AM05 gives ordered SnS$_{0.2}$Te$_{0.8}$ in I4/mmm, no. 139 a lowest q = 0 optical phonon frequency ν$_{opt}$ (minus sign if imaginary) of -88.98 cm^-1.
PET-MAD-S 1.6 (machine-learned potential) predicts that InAlP2 in P-4m2 (+1.6% biaxial strain in the (001) plane) has a lowest q = 0 optical phonon frequency ν$_{opt}$ (minus sign if imaginary) of 107.1 cm^-1.
PBE predicts that ScLuO$_{3}$ in P3m1, no. 156 has a lowest q = 0 optical phonon frequency ν$_{opt}$ (minus sign if imaginary) of 141.5 cm^-1, an ε$_{∞}$ (isotropic average) of 4.697, a static refractive index n(0) averaged over directions of 2.167 and a linear birefringence (e-ray index minus o-ray index) of -0.072.
GFN1-xTB (tight binding) gives ordered Ga$_{0.5}$Al$_{0.5}$P in P$\bar{4}$m2, no. 115 (biaxial ε$_{∥}$ = +1%, (001) plane) a lowest q = 0 optical phonon frequency ν$_{opt}$ (minus sign if imaginary) of 83.82 cm^-1.
GFN1-xTB (tight binding) gives AlGa3SbP3 in R3m a lowest q = 0 optical phonon frequency ν$_{opt}$ (minus sign if imaginary) of 66.47 cm^-1.
PET-OMAD-S (machine-learned potential) gives WNb$_{2}$ in P$\bar{3}$m1, no. 164 (biaxial ε$_{∥}$ = +1%, (0001) plane) a lowest q = 0 optical phonon frequency ν$_{opt}$ (minus sign if imaginary) of 123.4 cm^-1.
r2SCAN gives ZrSiN$_{2}$O in P2$_{1}$, no. 4 a lowest q = 0 optical phonon frequency ν$_{opt}$ (minus sign if imaginary) of 118.7 cm^-1.
PBEsol predicts that ordered Al$_{0.25}$Ga$_{0.75}$P in P$\bar{4}$3m, no. 215 (+2.4% biaxial strain in (001), no Poisson relaxation) has a lowest q = 0 optical phonon frequency ν$_{opt}$ (minus sign if imaginary) of 100.6 cm^-1, an ε$_{∞}$ (isotropic average) of 10.37 and a static refractive index n(0) averaged over directions of 3.220.
PET-MAD-S 1.6 (machine-learned potential) predicts that Nb2AlN3 in C2/m has a lowest q = 0 optical phonon frequency ν$_{opt}$ (minus sign if imaginary) of -107.4 cm^-1.
rigid-ion Morse (force field) predicts that ZnCr$_{2}$O$_{4}$ in Fd$\bar{3}$m, no. 227 (remark: not the ground state) has a lowest q = 0 optical phonon frequency ν$_{opt}$ (minus sign if imaginary) of 161.2 cm^-1.
MACE-MPA-0 (machine-learned potential) predicts that ZrPtSi in Pnma, no. 62 (biaxial ε$_{∥}$ = -3%, (001) plane) has a lowest q = 0 optical phonon frequency ν$_{opt}$ (minus sign if imaginary) of 88.80 cm^-1.
PET-OMAD-S (machine-learned potential) predicts that WMoN2 in P3m1 has a lowest q = 0 optical phonon frequency ν$_{opt}$ (minus sign if imaginary) of 92.71 cm^-1.
EAM (force field) predicts that Fe2Co2Ni in I4mm has a lowest q = 0 optical phonon frequency ν$_{opt}$ (minus sign if imaginary) of 165.0 cm^-1.
Stillinger-Weber (force field) predicts that a sheet of MoTe2 (+4.8% uniaxial strain along a shortest lattice vector) has a lowest q = 0 optical phonon frequency ν$_{opt}$ (minus sign if imaginary) of 116.4 cm^-1.
PET-OMat-S (machine-learned potential) predicts that Al2PSb in R3m (+2% biaxial strain in the (0001) plane) has a lowest q = 0 optical phonon frequency ν$_{opt}$ (minus sign if imaginary) of 71.51 cm^-1.
PBEsol predicts that cubic Ag$_{2}$O in Pn$\bar{3}$m, no. 224 (-1.5% biaxial strain in (001), no Poisson relaxation) has a lowest q = 0 optical phonon frequency ν$_{opt}$ (minus sign if imaginary) of 42.64 cm^-1.
PBE gives NaNCO in R3m, no. 160 (under uniaxial strain of +1.6% in the [0001] direction) a lowest q = 0 optical phonon frequency ν$_{opt}$ (minus sign if imaginary) of 108.1 cm^-1, an ε$_{∞}$ (isotropic average) of 2.138, a static refractive index n(0) averaged over directions of 1.462 and a linear birefringence (e-ray index minus o-ray index) of 0.254. As measured, unstrained NaNCO (F5_1 type, R3m) has a refractive index of 1.627 (at 589 nm, along c).
PET-OMat-S (machine-learned potential) predicts that FeCo$_{2}$O$_{4}$ spinel has a lowest q = 0 optical phonon frequency ν$_{opt}$ (minus sign if imaginary) of 178.4 cm^-1.
PET-MAD-S 1.6 (machine-learned potential) gives In4S3Se3 in R32 (-3.6% biaxial strain in the (10-10) plane, other dimensions held) a lowest q = 0 optical phonon frequency ν$_{opt}$ (minus sign if imaginary) of 52.42 cm^-1.
PBE predicts that In$_{3}$SbP$_{2}$ in I$\bar{4}$m2, no. 119 (biaxial ε$_{∥}$ = -1.5%, (110) plane) has a lowest q = 0 optical phonon frequency ν$_{opt}$ (minus sign if imaginary) of 39.62 cm^-1.
PBEsol gives Hg$_{2}$CdSTe$_{2}$ in Imm2, no. 44 a lowest q = 0 optical phonon frequency ν$_{opt}$ (minus sign if imaginary) of 15.51 cm^-1.
PBE predicts that MgZn$_{3}$S$_{2}$Se$_{2}$ in P3m1, no. 156 (under uniaxial strain of -1.5% in the [0001] direction) has a lowest q = 0 optical phonon frequency ν$_{opt}$ (minus sign if imaginary) of 43.82 cm^-1.
PET-OMat-S (machine-learned potential) predicts that GeSi13 in R3m has a lowest q = 0 optical phonon frequency ν$_{opt}$ (minus sign if imaginary) of 58.28 cm^-1.
PBEsol predicts that KAl4O6I in P6/mmm has a lowest q = 0 optical phonon frequency ν$_{opt}$ (minus sign if imaginary) of -89.81 cm^-1.
PBEsol gives a two-dimensional crystal of WSeTe (biaxially strained in plane by +2.4%) a lowest q = 0 optical phonon frequency ν$_{opt}$ (minus sign if imaginary) of 138.6 cm^-1.
PET-OMAD-S (machine-learned potential) gives Ca$_{5}$Bi$_{3}$ in P6$_{3}$/mcm, no. 193 a lowest q = 0 optical phonon frequency ν$_{opt}$ (minus sign if imaginary) of 45.41 cm^-1.
EAM (force field) predicts that AgPtCu in P3m1, no. 156 has a lowest q = 0 optical phonon frequency ν$_{opt}$ (minus sign if imaginary) of 64.37 cm^-1.
PBEsol gives CaMgGe in F$\bar{4}$3m, no. 216 a lowest q = 0 optical phonon frequency ν$_{opt}$ (minus sign if imaginary) of 209.0 cm^-1 and a linear birefringence (e-ray index minus o-ray index) of 0.000.
PET-OMat-S (machine-learned potential) predicts that fluorite-type CoSi$_{2}$ in Fm$\bar{3}$m, no. 225 (pressurized to 5 GPa) has a lowest q = 0 optical phonon frequency ν$_{opt}$ (minus sign if imaginary) of 331.3 cm^-1.
GFN1-xTB (tight binding) predicts that rock salt AgBr (biaxial ε$_{∥}$ = -0.5%, (111) plane) has a lowest q = 0 optical phonon frequency ν$_{opt}$ (minus sign if imaginary) of 64.41 cm^-1.
PET-MAD-S 1.6 (machine-learned potential) gives ordered Ti$_{0.5}$Hf$_{0.5}$Si$_{2}$ in F222, no. 22 a lowest q = 0 optical phonon frequency ν$_{opt}$ (minus sign if imaginary) of 153.7 cm^-1.
PBEsol predicts that ReO3-type WO$_{3}$ (remark: doubtful) has a lowest q = 0 optical phonon frequency ν$_{opt}$ (minus sign if imaginary) of -300.2 cm^-1.